Computed values

HSE06 on r2SCAN geometries gives an O atom (bonded to 4 In; to 4 In and 1 Ga without the defect; 2.70 Å from the defect) at an O vacancy holding one H (charge +1; as H on metal; the missing O was bonded to 1 In and 2 Ga; nearest metals Ga at 1.9 Å, Ga at 2.5 Å, In at 2.6 Å, In at 2.9 Å and Ga at 3.6 Å) in amorphous In-Ga mixed oxide with a molar In-to-Ga ratio of 2:1 (remark: such values missed their lab check; a learned potential made the glass) a ¹⁷O quadrupolar coupling constant C_Q of 2.37 MHz.